[r2SCAN meta-GGA] La9O9(O3)(O2)4 (space group Cm, no. 8): E_f = -2.88 eV/atom
[r2SCAN meta-GGA] YZrSb (space group I4/mmm, no. 139): volume per atom = 25.4 A^3/atom
[r2SCAN+rVV10] LiLaOTe (space group P4/nmm): E_f = -2.53 eV/atom
[r2SCAN meta-GGA] Zr6RuO(101) surface (space group P-1, no. 2): surface energy σ = 1.95 J/m2
[r2SCAN meta-GGA] LiSr2IrO6 (space group I4/m) (remark: the magnetic order is undecided): magnetic moment per atom = 0.00 μB per atom
[r2SCAN meta-GGA] Ti2Ge3Si (space group C2221): magnetic moment per atom = 0.00 μB per atom
[r2SCAN meta-GGA] In2VO4(AsO4) (space group Pmc21), neutral O vacancy: ΔM_tot per vacancy = 0.00 μB
[r2SCAN meta-GGA] Pt2In3 (space group P-3m1, no. 164) (remark: with spin-orbit coupling): decomposition energy ΔEd (compound minus competing phases) = 52 meV/atom
[r2SCAN meta-GGA] CsRuIr2As3 (space group C2/m): bulk modulus B0 = 40 GPa
[r2SCAN+rVV10] RbAgZrTeSe2(110) surface (space group Cmcm, no. 63): surface energy σ = 0.47 J/m2
[r2SCAN meta-GGA] Ru2GaGe (space group Fm-3m, no. 225), hydrogen interstitial (H_i) (remark: in a cell of 16 atoms): H binding energy (one added atom) = -0.84 eV, V(host + one H atom) − V(host) = 4.5 Å³
[r2SCAN meta-GGA] VW4O12 (space group Immm, no. 71): mass density = 7.79 g/cc, decomposition energy ΔEd (compound minus competing phases) = 94 meV/atom, cohesive energy per atom = 6.40 eV/atom, DOS at EF = 0.22 per eV per atom
[r2SCAN meta-GGA] IrPd7Sb8 (space group P-3m1, no. 164): E_f = -0.40 eV/atom
[r2SCAN with independent particles and HSE06's gap, at 589 nm] Ti12O23(O2) (space group Cm, no. 8), gap: HSE06, wavelength: 589, thickness: 500: refractive index n at 589 nm (below the direct band gap) = 2.30, birefringence Δn at 589 nm for a photon energy below the direct gap = 0.080
[r2SCAN meta-GGA] GdCu5In(01-15) surface (space group R-3m, no. 166): surface energy σ = 1.43 J/m2
[r2SCAN meta-GGA] Li31MnO8SCl15 (space group Cm, no. 8): E_f = -1.98 eV/atom
[r2SCAN meta-GGA] Al3Si2 (space group P4132, no. 213): mass density = 3.03 g/cc, cohesive energy per atom = 3.76 eV/atom, DOS at EF = 0.367 per eV per atom
[r2SCAN meta-GGA] Cu11Hg4Si5Te20 (space group I-42m, no. 121): volume per atom = 27.5 A^3/atom
[r2SCAN meta-GGA] ScTi8B18 (space group P6/mmm, no. 191): bulk modulus B0 = 252 GPa
[r2SCAN meta-GGA] LiSr7Ir16O48 (space group P31m, no. 157): volume per atom = 13.9 A^3/atom
[r2SCAN+rVV10] CsBa6TiRu4O18 (space group P3m1, no. 156): mass density = 6.29 g/cc, cohesive energy per atom = 5.59 eV/atom
[r2SCAN meta-GGA] Th3Te (space group Cmcm, no. 63): magnetic moment per atom = 0.00 μB per atom
[r2SCAN+D4] Pt2GaGeSe8 (space group C2/m, no. 12), neutral vacancy on the selenium sublattice (V_Se): ΔM_tot per vacancy = 0.00 μB
[r2SCAN meta-GGA] LiPt2Be (space group Fm-3m, no. 225): magnetic moment per atom = 0.00 μB per atom